Formula, Space group, Case, Method, Remark, Result, lab value
Al, Fm-3m, "Y on Al's site at the 1/2⟨110⟩ edge dislocation, Burgers vector 1/2⟨110⟩, line along ⟨112⟩, glide plane (111), one defect per 9.8 Å of line", PBEsol, -, Y nearest-neighbour distance at the dislocation core 3.03 Å; q_Löwdin(Y) at the dislocation core 0.24 e; core-centre distance of the minimum-energy site 3.2 Å; excess Voronoi cell volume at its preferred segregation site in the solute-free core 5.2 %, -
gaseous SiH2ClOCH3, -, -, ωB97X-D3(BJ), -, molecular dipole moment 1.58 D, -
H2O adsorbed on Si-terminated hexagonal MoSi2(10-11), -, -, rev-vdW-DF2, this method missed its lab check on binding energies, "ΔG of adsorption at 200 °C and a pressure of 10 Pa, harmonic adsorbate model 0.71 eV; ΔG of adsorption at 300 °C and a pressure of 10 Pa, harmonic adsorbate model 0.93 eV; ΔG of adsorption at 400 °C and a pressure of 10 Pa, harmonic adsorbate model 1.15 eV", -
amorphous Al2O3 with 7.2 OH per nm², -, "reaction Ru(cymene)(chd) → Ru(cymene)* + chd (Ru(cymene)(chd) = (1,3-cyclohexadiene)(p-cymene)ruthenium), 1.11 nm² cell", rev-vdW-DF2//r2SCAN+rVV10, not checked against measurements; one patch of a glass that a learned potential made; other bonds change too; the adsorbed product is no minimum; the slab has a lower form, product desorption energy 0.88 eV, -
Al(CH3) overlayer on Ni(111), -, 0.85 nm² surface supercell, rev-vdW-DF2, the surface itself rearranges; at best metastable in rev-vdW-DF2, work function at a coverage of 13.0 per nm² 3.84 eV; layer-averaged Bader charge of the adsorbates at a surface density of 13.0 nm⁻² 1.03 e, -
gas-phase dissociative ionization e⁻ + SnMe3(SMe) → SnMe3 + SMe⁺ + 2 e⁻, -, -, B2GP-PLYP-D3(BJ)//ωB97X-D3(BJ), not checked against measurements, thermodynamic threshold energy at 0 K 12.23 eV, -
gas-phase dissociative ionization e⁻ + Hf(NEtMe)4 → Hf(NEtMe)3 + NEtMe⁺ (rearranged) + 2 e⁻, -, -, r2SCAN-D4//ωB97X-D3(BJ), not checked against measurements, thermodynamic threshold energy at 0 K 9.18 eV, -
the gas-phase dissociative ionization e⁻ + CH2NH2 → CH2=NH + H⁺ + 2 e⁻, -, parent molecule: aminomethyl radical, B2GP-PLYP-D3(BJ)//ωB97X-D3(BJ), not checked against measurements, thermodynamic threshold energy at 0 K 15.16 eV, -
c-silicon, -, "selenium on a lattice site (Se_{Si}), net magnetization 0 μB (q = +2), 1 μB (q = +1)", r²SCAN, this method missed its lab check, (2+/+) charge transition level above the VBM 0.21 eV; (2+/+) charge transition level below the CBM 0.56 eV, "Si (Fd-3m): defect level below the conduction band = 306.63 meV (single crystal, for Se, double donor, 0/+, isolated tetrahedral, 1s(A1) ground state), defect level below the conduction band = 593.2 meV (for Se, double donor, second donor level (+/++), optical, optical absorption)"
"L12 Al3Zr(111) with 16.4 O atoms per nm², deposited at random and annealed", -, "2-sample average, 116 Å² lateral cell", LAK + Boltzmann transport, the same calculation in r2SCAN missed its lab check on pure metals; a wider cell would probably scatter more, "diffuse scattering fraction 1 - p (0 for specular scattering) 0.621; excess resistivity × film thickness per surface, thick-film limit 10.93 μΩ cm nm", -
bare TiN(100) slab, -, "reaction [C6H5N]H* + MoF6 → [C6H5N]MoF5* + HF at a full inhibitor layer of aniline (bound by aniline → C6H6N* + ½ H2; 4.5 per nm²), less one molecule per cell,, 1.78 nm² surface unit cell", rev-vdW-DF2//r2SCAN+rVV10, not checked against measurements, reaction energy from the separated reactants to the separated products -1.93 eV, -
gaseous LaS⁻, -, "singlet, anion of: lanthanum monosulfide", ωB97X-D3(BJ), -, La Hirshfeld charge -0.30 e; S Hirshfeld charge -0.70 e, -
Σ5 (310) twin boundary in B20 CoSi, -, -, r²SCAN, -, minimum Co-Co internuclear distance 2.57 Å; closest Co-Si approach 2.18 Å; minimum Si-Si internuclear distance 2.50 Å, -
bare a-InGaZnO4 surface, -, "F atom (bonded to Ga of the surface; F-surface Ga 1.75 Å) of reacted NF3 (split into NO (with O from the slab, on O), F (on In and Zn) and 2 × F (on Ga)), 0.86 nm⁻² coverage", HSE06 ΔSCF on r2SCAN+rVV10 geometries, "not checked against measurements; one small patch, and a learned potential made the glass; other products may be lower", ΔBE(F 1s) vs. F bonded to N in NF3(g) -4.87 eV, -
IrAl, Pm-3m, (211) surface, RPBE//rev-vdW-DF2, not checked against measurements, workfunction 4.47 eV, -
aqueous cleavage of the Al-O bond of Al(OH)2(H2O)-OAl(OH)2(H2O) (a cluster model of Al2O3) by oxalic acid, -, "3 extra explicit H2O, [etchant] = 1 M, incoming ligand coordinates to the metal first", ωB97M-V/C-PCM//B3LYP-D4, "this method missed its lab check; the metal has fewer neighbors than in many solids, so may react far more easily than its film; the metal may hold too few waters; ωB97M-V's barriers on metals are below measured ones; forms with a further bridge, which can be much lower, were left out", largest free energy barrier at 25 °C measured from the reactants or any preceding minimum 85.4 kJ/mol; decadic logarithm of the Eyring–Polanyi rate per bond in s⁻¹ at 25 °C with etchant at 1 mol dm⁻³ -2.2, -
(111) surface of cubic P-43m HfO2, -, "bare, lowest termination found", r2SCAN+rVV10, not checked against measurements; keeps its phase only while its symmetry is held, surface energy 1.48 J/m², -
cubic boron arsenide, "F-43m, No. 216", "oxygen on the arsenic site (O_{As}), defect charge +1, O in a relaxed off-site position, scattering by free carriers excluded, 1e20 defects per cm³, at 300 K within the RTA", r2SCAN + T-matrix and Boltzmann transport, this method missed its lab check on dopants that give free carriers, 50% accumulation frequency of the lattice thermal conductivity 1.8 THz; cutoff phonon mean free path for 50% accumulation of κ_lat 710 nm, -
clean (110) surface of RuAl, -, "C atom (in C8H12Pt; bonded to 3 C) of reacted Pt(MeCp)Me3 (split into C8H12Pt (on Al and Ru), CH3 (on Al and Ru) and H (on Ru)), 1.00 nm⁻² coverage", RPBE ΔSCF on r2SCAN+rVV10 geometries, not checked against measurements; other products may be lower, "core-level C 1s binding-energy shift (relative to C bonded to 3 C and Pt in gaseous Pt(MeCp)Me3, after adding the adsorbate-free surface's work function) -1.97 eV", -
TiI4 + HCl → TiClI3 + HI (gas-phase protonolysis), -, -, CCSD(T)//ωB97X-D3(BJ), the same calculation in ωB97M-V missed its lab check on transition metals' reaction enthalpies, H(products) − H(reactants) at 298 K -1.6 kJ/mol, -
reaction MoO2Br2(g) + 3/2 N2H4(g) → Mo(s) + 3/2 N2(g) + 2 HBr(g) + 2 H2O(g), -, -, ωB97M-V with measured sublimation enthalpies, this method missed its lab check, reaction enthalpy ΔH at T = 298 K -2.27 eV, -
amorphous Si3N4 with 4.3×10¹⁴ cm⁻² NH2 and 4.3×10¹⁴ cm⁻² NH, -, "BCl3 adsorbed, 1.16 nm² slab cell, gas phase at 10 Pa", transition-state theory on optB88-vdW//r2SCAN+rVV10, not checked against measurements; includes a surface proton's move; one patch of a glass that a learned potential made; the slab has a lower form, "lg θeq for molecular adsorption at 250 °C, with no reactions considered 0.0", -
single Cu adatom at a close-packed step on the Rh(100) surface, -, -, PBEsol, -, step-foot site energy referenced to the terrace -0.366 eV, -
isolated neutral Ba–Hg atom pair, -, "lowest-lying state found, measured from the free-atom dissociation limit", scalar-relativistic MP2, not checked against measurements, interatomic potential at 3 Å 0.450 eV; interatomic potential at 3.25 Å 0.125 eV; interatomic potential at 3.5 Å -0.016 eV, -